First-principles data

Q: What does r2SCAN on HSE06 geometries give for Ir_Ti in rutile titanium dioxide (charge +3, spin 1, about D2h symmetry, nucleus: O with 3 Ti at 1.94 to 2.00 Å, 4.56 Å from the atom with the most spin, mean of 8 alike) (remark: the ground state is unsure; in a test radical the isotropic part was over 25% off the all-electron value)?
A: The isotropic part of the ¹⁷O hyperfine tensor is -0.37 MHz and the ¹⁷O anisotropic hfi parameter (A∥ − a)/2 is -0.47 MHz.

Task: estimate the DFT-PBEsol result for diffusion of the interstitial F along the Σ9 (221)[1-10] symmetric tilt grain boundary in CsCl-type NiAl (remark: not checked against measurements).
Answer: point-defect segregation energy from bulk NiAl (negative if exothermic) -2.25 eV

Q: What does r2SCAN-D4//ωB97X-D3(BJ) give for the gas-phase dissociative electron attachment e⁻ + BBr3(NHMe2) → BBr3⁻ + HNMe2 (remark: not checked against measurements)?
A: The thermochemical threshold at 0 K is 0.34 eV.

Q: What does HSE06 on r2SCAN geometries give for Ru migration by the vacancy mechanism in HfC [Fm-3m] (on Hf's site, paired with a vacancy of Hf) (remark: not checked against measurements; a lower path may be missing; a hybrid on so coarse a k-mesh is unreliable in a metal; activation energies built on it missed their lab check)?
A: The migration energy for three-dimensional diffusion is 4.83 eV.

Q: What does harmonic transition-state theory on rev-vdW-DF2 give for the reaction Si2H6* → SiH3SiH2* + H* on Ni-terminated δ-Ni2Si(100) (axes b < a < c) precovered with 2.9 CH2CHCH2 per nm² (in-plane cell area 1.05 nm²) (remark: this method missed its lab check on clean surfaces' barriers; the layer rearranges into a higher form than its reference, and a lower one may exist; it may split as it lands)?
A: The lg(k_fwd/s⁻¹) at 200 °C is 12.8, the lg(k_fwd/s⁻¹) at 300 °C is 12.8 and the lg(k_fwd/s⁻¹) at 400 °C is 12.9.

Task: estimate the DFT-r2SCAN result for C_O in m-zirconia (3-fold Zr-coordinated O site, mean distance 2.09 Å, total magnetic moment 1 μB for q = +5 and 0 μB for q = +4, metastable configuration for q = +4) (remark: it has rearranged away from the named sites; one charge is never the lowest (negative U); such energies were too low in their lab check).
Answer: vertical emission energy for radiative electron capture at charge state +5 0.78 eV and E_abs for electron photoemission to the conduction band from q = +4 (vertical) 3.88 eV

Q: What does DFT-HSE06 give for the Mg_Al–H_i pair in θ-alumina [C2/m, no. 12] (charge -1, spin 1/2, on the Al site with 6 O at a mean 1.93 Å, about C1 symmetry, nucleus: Mg with 6 O at 1.97 to 2.12 Å, part of the defect, 2.52 Å from the atom with the most spin) (remark: this charge is never the stable one; the isotropic part lacks core polarization)?
A: The ²⁵Mg A-tensor eigenvalue closest to zero is 0.59 MHz, the ²⁵Mg HFC principal component A_ii (middle in magnitude) is 0.97 MHz and the ²⁵Mg principal hyperfine coupling constant of largest magnitude is 1.10 MHz.

Task: estimate the RPBE//rev-vdW-DF2 result for the reaction Ir(EtCp)(cod)* → Ir(cyclo[C(CHCH3)CHCHCHCH])(cod)* + H* on Ir(211) precovered with 7.7 O per nm² (1.82 nm² cell, cod: 1,5-cyclooctadiene).
Answer: E_TS − E_IS, with the adsorbed reactant as initial state 1.29 eV

Task: estimate the r2SCAN+rVV10 result for a single antimony atom on the (110) face of aluminum.
Answer: d_min(adatom–Al) at the saddle point of the lowest-energy hopping path 2.58 Å, adatom height at the transition state of the easiest hop, relative to the clean surface's outermost atom 2.02 Å, Bader charge at the saddle point of the lowest-barrier hop -1.18 e and magnitude of the adatom's Hirshfeld magnetic moment (spin only) at the easiest hop's transition state 0.00 μB

Task: estimate the r2SCAN+rVV10 result for a Br atom (in AlBr; bonded to Al) of the adsorbed product of the step O-H* + O-AlBr2* → (O)2AlBr* + HBr (earlier: AlBr3 monomer binds at O-H and loses Br as HBr) on amorphous SiO2 with 4.1 OH per nm² (coverage 0.69 per nm²) (remark: one small patch, and a learned potential made the glass; the surface is metastable, as it has a lower form; the product may have lower forms).
Answer: d_Br-Al 2.27 Å and height h above the top non-H atom of the adsorbate-free slab 1.9 Å

Q: What does HSE06 at r2SCAN's lattice give for the Sn_C–C_i pair in diamond (carbon) (charge -2, Cs symmetry, local vibrational mode: the 3rd highest of 6 found about its light atoms, mostly of atoms other than the defect's C) (remark: the defect has a further local mode, which wasn't calculated)?
A: The harmonic vibrational wavenumber is 1526 cm^-1.

Q: What does DFT-PBEsol give for GaP [P63mc] (wurtzite structure, in tension along [0001], other stresses relaxed) (remark: the same calculation in r2SCAN missed its lab check)?
A: The ideal tensile strength σ_ideal at the first Cauchy stress maximum is 16.2 GPa.